Computed values

Hf₃N₂O₃ (Cmcm), under uniaxial strain of -0.75% in the [100] direction / PET-MAD-S 1.6 (machine-learned potential) / volume: 14 Å³/atom
N₅Nb₄Ti (I4/mmm) / MACE-MPA-0 (machine-learned potential) / volume: 11 Å³/atom
Cs3CoBr5 (I4/mcm), +1% biaxial strain in the (001) plane / PBE / net moment: 0.3 μB/atom
BrI₂Na₃ (P3̄m1), +2% equibiaxial strain in (0001) / PBE (remark: without LO-TO splitting) / top optical phonon: 171 cm-1